Computed values

An O atom (bonded to 2 In and 1 Ga; 2.50 Å from the defect) at interstitial H (charge +1; as a hydroxyl; nearest metals Zn at 2.4 Å, In at 2.6 Å, In at 2.7 Å, Zn at 2.9 Å and Zn at 3.0 Å) in amorphous In-Ga-Zn oxide (In:Ga:Zn = 1:1:2) was studied in HSE06 on r2SCAN geometries (remark: such values missed their lab check; a learned potential made the glass), where its nuclear quadrupole coupling constant C_Q of ¹⁷O equals 4.76 MHz.
planar-constrained hexagonal h-AlN doped with Hf on 6.25% of cation sites and charge-balanced by 2.08% cation vacancies (clamped to the wurtzite phase's (0001) plane at +3% biaxial strain, one quasi-random Al44Hf3N48 cell) was studied in r2SCAN+rVV10, where its volume per cation equals 19.55 Å³, its c-to-a ratio equals 1.337 and its average in-plane normal stress, (σ1 + σ2)/2, tension positive equals -11.6 GPa.
A Zn atom (bonded to 4 O at 1.99 to 2.13 Å) in a-Ga-Zn-O (cation ratio Ga:Zn = 1:2) (defect-free, quenched sample 5) was studied in HSE06 on r2SCAN geometries (remark: such values missed their lab check; a learned potential made the glass), where its C_Q (e²qQ/h) of ⁶⁷Zn equals 26.2 MHz.
CF3CHO on Rh(100) was studied in detailed balance with unit sticking on r2SCAN+rVV10//rev-vdW-DF2 (remark: the same calculation in rev-vdW-DF2 missed its lab check on binding energies), where its log10 k_des (s⁻¹) at 200 °C equals -2.1, its log10 k_des (s⁻¹) at 300 °C equals 1.4 and its log10 k_des (s⁻¹) at 400 °C equals 3.8.
Within r2SCAN meta-GGA, a Ga atom (bonded to 4 O; 3.94 Å from the defect) at interstitial H (charge -1; as H on metal; nearest metals Zn at 1.6 Å, Ga at 1.7 Å, Ga at 3.0 Å, Ga at 3.1 Å and Ga at 3.6 Å) in a-Ga-Zn-O (cation ratio Ga:Zn = 5:1) (remark: not checked against measurements; a learned potential made the glass; usually not the lowest form at this charge; without the cell's charged background, about 0.2 eV higher per unit of positive charge; with the core hole its sign may differ) is found to have an initial-state chemical shift of the Ga 1s binding energy from its mean in the defect-free film of 0.11 eV and an initial-state Ga 1s core-level shift (CLS) from the same atom's binding energy in the pristine structure of -0.02 eV.
Within LAK with a full core hole on r2SCAN geometries, an O atom (neighbours Ga at 1.85 Å (which has 4 O), Ga at 1.90 Å (5 O), In at 2.13 Å (6 O)) in amorphous In-Ga oxide (In:Ga = 1:2) (defect-free, quenched sample 6, 1 eV broadening, energy scale calibrated to ZnO's measured peak) (remark: such values missed their lab check; a learned potential made the glass) is found to have a X-ray absorption onset E_onset at the O K edge (0.25 Mb criterion) of 532.46 eV, an intensity-weighted mean energy of the O K-edge absorption (528–548 eV) of 538.66 eV, a photon energy of the 1st of 3 absorption maxima at the oxygen K edge of 534.3 eV, an O K-edge NEXAFS peak energy (2nd peak out of 3) of 538.9 eV and an O K-edge XANES peak position (peak 3 of 3) of 541.4 eV.
Within r2SCAN+rVV10, the reaction Al-O + H2 → Al-H + H-O of one molecule with one Al-O bond in a-HfAl2O5 (at one 1.79 Å bond picked as typical, with the attacked Al bonded to 4 O, and the leaving O to 2 Al and 2 Hf at angles of 107°, 109° and 110° to the bond) (remark: barely checked against measurements; a learned potential made the glass; other bonds change too; probably about 0.2 eV too low, to judge by coupled cluster on molecules; the search is unsure in glasses with a metal; the attacked bond doesn't fully break) is found to have an E(TS) − E(free molecule) − E(empty glass) of 2.71 eV and an ETS − E(lowest state of the molecule beside the bond) of 1.09 eV.
Within binary-encounter-Bethe (BEB) theory on G0W0 levels//ωB97X-D3(BJ), gaseous B(NH2) (name: amidoboron) (remark: not checked against measurements) is found to have a ⟨σ_ion v⟩ for Maxwellian electrons at kT_e = 2 eV of 2.5e-16 m³/s, a ⟨σ_ion v⟩ for Maxwellian electrons at kT_e = 3 eV of 1.6e-15 m³/s, a ⟨σ_ion v⟩ for Maxwellian electrons at kT_e = 5 eV of 8.7e-15 m³/s and a ⟨σ_ion v⟩ for Maxwellian electrons at kT_e = 10 eV of 3.8e-14 m³/s.